First-principles data

* orthorhombic Sr8Cu3In4N5 (space group No. 71), n-type conduction: r²SCAN with spin–orbit coupling (remark: The undoped crystal's own electrons and holes change the coefficient by 10 μV/K or more up to 10²¹ per cm³ at 300 K, up to 10²¹ at 600 K and up to 10²¹ at 900 K, and the second set's often at heavier doping and lower temperature too. Those values, of which some even have their sign reversed, hang on the overlap, and on giving electrons and holes the same relaxation time. r2SCAN can close a real gap) (PF/τ)_max (600 K) 0.36 ×10¹⁰ W/(m K² s)
* tetragonal SrAu2In6 (space group No. 123): DFT-r2SCAN zz component of the Au electric-field-gradient tensor in its principal axis system -20.3 ×10²¹ V/m², asymmetry parameter η of the Au EFG tensor 0.00
* tetragonal Zr2FePdBi2 (space group No. 122): HSE06 with spin–orbit coupling undoped a-axis Seebeck coefficient at 600 K -126 μV K⁻¹, undoped a-axis Seebeck coefficient at 900 K -83 μV K⁻¹, thermoelectric power of the undoped crystal parallel to the c axis at 600 K -570 μV K⁻¹, thermoelectric power of the undoped crystal parallel to the c axis at 900 K -377 μV K⁻¹
* rhombohedral Ti4RhIr2 (space group No. 166), 193Ir Mössbauer resonance: DFT-r2SCAN Ir quadrupole splitting 0.42 mm/s, zz component of the Ir electric-field-gradient tensor in its principal axis system 2.70 ×10²¹ V/m², asymmetry parameter η of the Ir EFG tensor 0.00
* rhombohedral K6OCl3 (space group No. 167): DFT-HSE06 theoretical direct band gap 1.04 eV
* monoclinic CuAuSe3S (space group No. 11), 197Au Mössbauer resonance: DFT-r2SCAN Au quadrupole splitting 2.40 mm/s, zz component of the Au electric-field-gradient tensor in its principal axis system 22.6 ×10²¹ V/m², asymmetry parameter η of the Au EFG tensor 0.10
* tetragonal Ti2VFe (space group No. 123): DFT-r2SCAN average vanadium spin moment with its induced spin polarisation included 2.5 μB, average iron spin moment with its induced spin polarisation included 0.35 μB
* K2NiMnS4 (space group Fddd): r²SCAN with spin–orbit coupling Mn orbital moment for magnetization along the b axis 0.004 μB, orbital moment μ_L of Ni for spins parallel to the a axis 0.076 μB, orbital moment μ_L of Mn for spins parallel to the a axis 0.006 μB
* trigonal MgCd7O8 (space group No. 156), Pr_Cd center, Wyckoff position 3d (0.5, 0.5, 0.99), growth conditions most favorable for the defect: r²SCAN with HSE06 band edges (remark: further charges may be stable; Its formation energy is below zero at every Fermi level, so either the crystal takes up this defect in bulk, or a competing phase that would limit it isn't listed) formation energy with the Fermi level at midgap -1.15 eV
* orthorhombic CaCoRu2B2 (space group No. 65): DFT-r2SCAN zz component of the Ca electric-field-gradient tensor in its principal axis system 5.06 ×10²¹ V/m², asymmetry parameter η of the Ca EFG tensor 0.92, magnitude of the Ca quadrupole coupling constant 4.99 MHz, position of the highest-frequency peak in the calcium NQR spectrum 0.973 MHz, zz component of the Co electric-field-gradient tensor in its principal axis system -11.6 ×10²¹ V/m², asymmetry parameter η of the Co EFG tensor 0.41
* tetragonal iron cobaltite (Co2FeO4) (space group No. 91): r²SCAN+U μ_0M_s 0.33 T; vs experiment: Co2FeO4 (spinel, Fd-3m): saturation moment per atom 0.14 μB (0 K)
* Tl2Fe2Cl7 (space group Cm): DFT-HSE06 theoretical band gap E_g 2.39 eV
* monoclinic AgMo(SO4)2 (space group No. 12): r²SCAN+U electron effective mass 3.40 m₀
* monoclinic Tl3Nd2NpS6 (space group No. 12): r²SCAN+rVV10 absolute local spin moment on Np with SOC included and 4f moments omitted 3.45 μB
* trigonal KSrMnBr6 (space group No. 163): DFT-HSE06 maximum absolute site-projected moment within Mn spheres 4.17 μB, maximum absolute site-projected moment within Br spheres 0.13 μB
* monoclinic NaHgGaBr4 (space group No. 12): r²SCAN+rVV10 magnitude of the Hg quadrupole coupling constant 21.8 MHz, position of the highest-frequency peak in the mercury NQR spectrum 11.0 MHz
* Pt on AlGaSb2(001): r²SCAN with HSE06 band edges (remark: this method failed a lab check: a barrier's change between two contacts on one III–V crystal; this method failed a lab check: a barrier's change between two nitrides or other such compounds on Si or Ge) E_F − E_v at the interface 0.23 eV
* orthorhombic BiScO4 (space group No. 65), Gd_Bi center, in equilibrium with the competing phases the host would decompose into: r²SCAN with HSE06 band edges formation energy (charge -1, Fermi level at VBM) 4.30 eV, formation energy (charge -2, Fermi level at VBM) 5.08 eV
* monoclinic Ca2Au2Sn3 (space group No. 12): DFT-r2SCAN zz component of the Au electric-field-gradient tensor in its principal axis system 2.02 ×10²¹ V/m², asymmetry parameter η of the Au EFG tensor 0.95
* cubic Ba2LaPtO6 (space group No. 225): DFT-HSE06 maximum absolute site-projected moment within Pt spheres 0.47 μB
* orthorhombic bismuthyl iodate (BiO(IO3)) (space group No. 29), O_i center, in equilibrium with the competing phases the host would decompose into: r²SCAN+rVV10 with HSE06 band edges formation energy (charge +2, Fermi level at VBM) -0.34 eV, formation energy (charge +1, Fermi level at VBM) 0.56 eV
* orthorhombic NiPtCu (space group No. 44): r²SCAN with spin–orbit coupling Ni orbital magnetic moment (spin quantization axis along c) 0.042 μB, Cu orbital magnetic moment (spin quantization axis along c) -0.002 μB, orbital moment μ_L of Ni for spins parallel to the a axis -0.001 μB, orbital moment μ_L of Cu for spins parallel to the a axis -0.003 μB
* orthorhombic YAuSnS3 (space group No. 62), 197Au Mössbauer resonance: DFT-r2SCAN Au quadrupole splitting -4.66 mm/s, zz component of the Au electric-field-gradient tensor in its principal axis system -43.9 ×10²¹ V/m², asymmetry parameter η of the Au EFG tensor 0.08
* rhombohedral Th2Fe17H3 (space group No. 166): r²SCAN with spin–orbit coupling Th orbital magnetic moment (spin quantization axis along c) -0.067 μB, orbital moment μ_L of Th for spins parallel to the a axis -0.073 μB
* Nb3Ni/SiO2 interface: DFT-r2SCAN (remark: a learned potential made the glass) work of separation W_sep without relaxation 1.572 J/m2
* tetragonal In2AlSb3 (space group No. 119), O_Sb center, Wyckoff position 4f (0, 0.5, 0.58): DFT-HSE06 charge-state transition level (+/-) referenced to the VBM 0.51 eV, charge-state transition level (+/-) under the CBM 0.43 eV
* Zr2Nb2Au (space group I4/mmm): DFT-r2SCAN ħω of the lowest plasmon 11.11 eV
* RuPt (space group R-3m): DFT-r2SCAN zz component of the Pt electric-field-gradient tensor in its principal axis system 4.51 ×10²¹ V/m², asymmetry parameter η of the Pt EFG tensor 0.00
* monoclinic KCoTiS3 (space group No. 11): r²SCAN shifted to the HSE06 gap E_onset (direct absorption, α = 10/μm) 1.59 eV
* orthorhombic SrCoZn (space group No. 74): r²SCAN with spin–orbit coupling Zn orbital moment for magnetization along the b axis -0.004 μB, Sr orbital magnetic moment (spin quantization axis along c) -0.002 μB, Co orbital magnetic moment (spin quantization axis along c) 0.082 μB, Zn orbital magnetic moment (spin quantization axis along c) 0.000 μB
* orthorhombic BeSeO3·H2O (space group No. 19), Cu_Be center: r²SCAN with HSE06 band edges charge-state transition level (2-/3-) referenced to the VBM 6.45 eV, charge-state transition level (2-/3-) under the CBM 0.13 eV
* orthorhombic Y6AlSe4 (space group No. 63): r²SCAN+rVV10 mean Y Bader volume 18.5 Å^3, mean Al Bader volume 41.2 Å^3, mean Se Bader volume 31.0 Å^3